* α-cristobalite SiO2(101) with 4.9 single silanols per nm², C atom (in C12H31MoN4; bonded to 3 H and C; C-C 1.54 Å; one of 3 alike) of the adsorbed product of the step O-H* + Mo(NtBu)2(NMe2)2 → O-Mo(NtBu)(NHtBu)(NMe2)2*, coverage 0.61 per nm²: HSE06 ΔSCF on r2SCAN+rVV10 geometries (remark: not checked against measurements; the product may have lower forms) core-level C 1s binding-energy shift (relative to C bonded to 3 H and C in gaseous Mo(NtBu)2(NMe2)2) 0.92 eV